* bare Si(100), with buckled dimers (p(2×2)), one impact of a neutral 75 eV Ar atom, incident along the normal, aimed at a point 0.1 Å from the middle of the widest gap between the top atoms, on a line that passes 2.00 Å from Si 1.4 Å below the top and 0.10 Å from Si 2.7 Å below the top, slab at 0 K, depths below the host's highest atom, negative above it: r²SCAN molecular dynamics (remark: one trajectory, not a mean) r(projectile–nearest atom) at t = 22.2 fs 1.27 Å, r(projectile–nearest atom) at t = 23.1 fs 1.31 Å, r(projectile–nearest atom) at t = 141.1 fs 3.05 Å, r(projectile–nearest atom) at t = 290.4 fs 2.78 Å, r(projectile–nearest atom) at t = 494.4 fs 3.18 Å, r(projectile–nearest atom) at t = 623.4 fs 4.15 Å
* fluorinated monoclinic HfO2(-111) surface with 18.3 F atoms per nm², one impact of a neutral 50 eV Kr atom, θ = 0°, impact point 0.1 Å from the uppermost Hf atom, impact parameter 0.54 Å to an F at +1.8 Å and 0.10 Å to an Hf at 0 Å relative to the top, Ts = 0 K, depth positive below the highest host atom, negative above: r²SCAN molecular dynamics (remark: one trajectory, not a mean) r(projectile–nearest atom) at t = 43.8 fs 1.83 Å, r(projectile–nearest atom) at t = 55 fs 2.15 Å, r(projectile–nearest atom) at t = 102.1 fs 2.50 Å, r(projectile–nearest atom) at t = 125.1 fs 2.55 Å, r(projectile–nearest atom) at t = 144.7 fs 3.02 Å, r(projectile–nearest atom) at t = 186 fs 3.51 Å
* TiN(111), with a full layer of NH in the places of the next N, one impact of a neutral 25 eV Ar atom, impact along the surface normal, b = 1.44 Å relative to H 1.0 Å above the top and b = 1.54 Å relative to H 1.0 Å above the top, slab at 0 K, depths from the host's highest atom, sign negative above it: r²SCAN molecular dynamics (remark: one trajectory, not a mean) r(projectile–nearest atom) at t = 1.2 fs 2.99 Å, r(projectile–nearest atom) at t = 7.1 fs 2.45 Å, r(projectile–nearest atom) at t = 13 fs 2.00 Å, r(projectile–nearest atom) at t = 19 fs 1.85 Å, r(projectile–nearest atom) at t = 26.6 fs 1.94 Å, r(projectile–nearest atom) at t = 36.8 fs 1.74 Å